Computed values

Q: What does DFT-r2SCAN give for cubic Ba2MgRuO6 (Fm-3m, cubic)?
A: The saturation magnetization is 0.18 T and the spin polarization at the Fermi level is 100 %.

Q: What does r²SCAN+U give for monoclinic Nb2MoO6 (C2/m, monoclinic)?
A: The saturation magnetization is 0.24 T.

Q: What does DFT-r2SCAN give for triclinic KMg(SO4)2 (P-1, triclinic)?
A: The saturation magnetization is 0.071 T.

Task: estimate the DFT-r2SCAN result for Mn2Ni9Ge (P4/mmm).
Answer: saturation magnetization 1.05 T and spin polarization at the Fermi level -28 %

Task: estimate the DFT-r2SCAN result for orthorhombic CuCrRhSe4 (Imma, orthorhombic).
Answer: saturation magnetization 0.20 T and spin polarization at the Fermi level 12 %
In the lab, CuCrRhSe4 (spinel, Fd-3m) shows a saturation moment per atom of 0.3 μB.

Task: estimate the DFT-r2SCAN result for triclinic AgPdF6 (P-1, triclinic).
Answer: saturation magnetization 0.11 T

Task: estimate the r²SCAN+rVV10 result for rhombohedral Rb3Pu3SnTe8 (R-3m, rhombohedral).
Answer: saturation magnetization 0.28 T and spin polarization at the Fermi level 83 %

Q: What does DFT-r2SCAN give for cubic Fe3Ni2N (P4_132, cubic)?
A: The saturation magnetization is 1.80 T and the spin polarization at the Fermi level is -86 %.

Task: estimate the r²SCAN+U result for YIG (Y3Fe5O12).
Answer: saturation magnetization 0.24 T
Experiment gives it a saturation magnetisation of 0.175 T (garnet, 300 K).

Q: What does DFT-r2SCAN give for tetragonal La4Sc (I4/mmm, tetragonal)?
A: The saturation magnetization is 0.047 T and the spin polarization at the Fermi level is 21 %.

Task: estimate the DFT-r2SCAN result for tetragonal La5Pt2Sn (I4/mcm, tetragonal).
Answer: saturation magnetization 0.024 T and spin polarization at the Fermi level 10 %

Task: estimate the DFT-r2SCAN result for Hf2Co3Zn2 (C2/m).
Answer: saturation magnetization 0.36 T and spin polarization at the Fermi level 42 %

Q: What does DFT-r2SCAN give for Sc11Ag4In9 (Cmmm)?
A: The saturation magnetization is 0.008 T and the spin polarization at the Fermi level is -3 %.

Q: What does DFT-r2SCAN give for monoclinic GdAgP4O12 (P2_1/c, monoclinic)?
A: The saturation magnetization is 0.35 T.

Task: estimate the DFT-r2SCAN result for cubic VNi7 (Fm-3m, cubic).
Answer: saturation magnetization 0.32 T and spin polarization at the Fermi level -81 %

Q: What does DFT-r2SCAN give for tetragonal Ti3VFe4 (P4/mmm, tetragonal)?
A: The saturation magnetization is 0.25 T and the spin polarization at the Fermi level is 6 %.